alpha-cristobalite SiO2 (101) surface, single silanol coverage 4.9 /nm², reaction O-H* + SiMe2(NMe2)2 → O-SiMe(NMe2)2* + CH4 (first ligand exchange), 1.63 nm² slab cell; transition-state theory on ωB97M-V//r2SCAN+rVV10 with a CCSD(T) cluster correction (remark: r2SCAN+rVV10 missed its lab check on barriers); log10 of the rate constant of crossing the barrier in s⁻¹ (from the adsorbed state, 100 °C) -15.7; log10 of the rate constant of crossing the barrier in s⁻¹ (from the adsorbed state, 200 °C) -9.6; log10 of the rate constant of crossing the barrier in s⁻¹ (from the adsorbed state, 300 °C) -5.6; log10 of the rate constant of crossing the barrier in s⁻¹ (from the adsorbed state, 400 °C) -2.8
H-terminated Si(001)-(2×1) with rebonded SB steps, reaction SiCl2(g) + H* → SiHCl2* (insertion in a surface bond) at a surface Si atom that is rebonded to a step, 4.73 nm² slab cell; transition-state theory on rev-vdW-DF2//r2SCAN+rVV10 (remark: not checked against measurements); log10 of the rate constant of crossing the barrier in s⁻¹ (from the adsorbed state, 800 °C) 8.9; log10 of the rate constant of crossing the barrier in s⁻¹ (from the adsorbed state, 1000 °C) 9.4
H-covered Si(001)-2×1, reaction BCl3(g) + H* → BCl2* + HCl(g) (exchange with a surface group; the two bonds swap partners) at a surface Ge atom next to Si, 2.36 nm² slab cell; transition-state theory on ωB97M-V//r2SCAN+rVV10 with a CCSD(T) cluster correction (remark: not checked against measurements); log10 of the rate constant of crossing the barrier in s⁻¹ (from the adsorbed state, 800 °C) 5.1
β-Si3N4(0001) surface with 6.0 NH2/nm² and 6.0 NH/nm², reaction N-Hf(NEtMe)3* + NH3 → N-Hf(NH2)(NEtMe)2* + HNEtMe (co-reactant's ligand exchange; following N-H* + Hf(NEtMe)4 → N-Hf(NEtMe)3* + HNEtMe; the grafted Hf is bonded to one NH and one NH2 of the surface), 1.50 nm² slab cell; transition-state theory on r2SCAN+rVV10 (remark: this method missed its lab check on barriers); log10 of the rate constant of crossing the barrier in s⁻¹ (from the adsorbed state, 300 °C) 5.8; log10 of the rate constant of crossing the barrier in s⁻¹ (from the adsorbed state, 400 °C) 6.9